Formula  Space group  Theory  Result
FeTiO3  Cc  derived from Berry phases for the Born charges (r2SCAN+U)  maximum principal value of the titanium Born effective charge tensor 6.16 e
SrMgN  No. 63  r2SCAN, for the best-conducting or the mean polarisation  photon energy at which the interband ε<sub>2</sub> reaches 1 for the best-conducting or the mean polarization 2.11 eV; ħω_p of the lowest plasmon (most conductive polarisation or polarisation average) 1.70 eV
GeO<sub>2</sub>  No. 43  AMSET (on r2SCAN's bands)  electron mobility in the photodiode 51.4 cm2/V·s; μ<sub>p</sub> in the photodiode 0.9 cm2/V·s
Ti<sub>5</sub>VC<sub>5</sub>  No. 12  DFT (r2SCAN)  ρ 4.92 g cm⁻³; energy above the convex hull of competing phases 75 meV/atom; cohesive energy 6.87 eV atom⁻¹; density of states at the Fermi level 0.37 per eV per atom